crystal, space group, case, theory, result
Fe2RuIn3, P4/mmm, -, SevenNet-l3i5 (machine-learned potential), "C44 43.04 GPa; νH 0.381; isotropic aggregate VP 4.030 km s⁻¹; speed of sound (shear waves, polycrystal) 1.768 km s⁻¹; Debye temperature (elastic) 233.2 K"
TaMo2Mn, Immm, -, r2SCAN meta-GGA, "ρ 11.85 g/cm3; ⟨dNN⟩ 2.671 Å; cell length a 3.112 Å; lattice parameter b 4.366 Å; c-axis lattice parameter 8.824 Å; ⟨dNN⟩ (Mo site, 14-fold coordination) 2.869 Å"
ordered Sn0.375Si0.125Ge0.5, Cm, under uniaxial strain of +3% in the [001] direction, vdW-DF3-opt2, DOS within ~0.2 eV of EF 0.115 states/eV per atom
ordered Zn0.25Hg0.75Te, R3m, -, B3LYP, calculated energy band gap 0.45 eV